Calculated properties

At the r²SCAN+rVV10 level, PbYInCl₆ (lead yttrium indium chloride) in P3̄1c, #163 shows an electrons per atom (filled shells, In 5p) of 0.7, an electrons per atom (filled shells, Cl 3p) of 5.4 and a band centre from the valence band top (filled shells, Cl 3p) of -2.65 eV.